{"formula": "MnCo₃Ga₄", "sg": "P4/mmm", "case": "+1% [001] uniaxial strain", "xc": "PET-OMat-S (machine-learned potential)", "remark": "doubtful: it relaxed to a cell whose proportions differ from the given one's by over 8%", "lowest optical phonon frequency at Γ (imaginary shown as negative) [cm⁻¹]": 78.72}
{"formula": "MnRuNiAl", "sg": "F4̄3m", "xc": "WC", "density of states N(E) averaged over approximately EF ± 0.2 eV [states/eV per atom]": 0.654, "average band velocity magnitude at EF [10⁵ m/s]": 1.559, "spin polarization near EF [%]": 73.22, "largest atomic spin magnetic moment [Bohr magnetons]": 3.034}
{"formula": "Ca₄PtPd", "sg": "C2/m", "xc": "HISS", "calculated energy gap [eV]": 0.0}
{"formula": "AsSeCl", "sg": "P3m1", "case": "under 1 GPa", "xc": "GLLB-SC", "calculated Eg^dir [eV]": 1.958}
{"formula": "La₅YSc₂O₁₂", "sg": "P1", "xc": "SG4", "cell volume per atom [Å3/atom]": 16}
{"formula": "LuScTe₂BrCl", "sg": "Pmm2", "xc": "r2SCAN+D3(BJ)", "remark": "without LO-TO splitting", "highest phonon wavenumber at q = 0 (without LO–TO splitting) [cm⁻¹]": 276}
{"formula": "Sn2PbSi", "sg": "P3m1", "case": "at 3 GPa", "xc": "DFT-LDA", "cell volume per atom [Å3/atom]": 29}
{"formula": "Zn₃S₂Te", "sg": "P6₃mc", "xc": "PET-OMAD-S (machine-learned potential)", "GH [GPa]": 28.31, "Young's modulus E in the Hill approximation [GPa]": 73.88, "C11 [GPa]": 103.7, "C12 [GPa]": 47.24, "C13 [GPa]": 35.59, "C33 [GPa]": 123.7}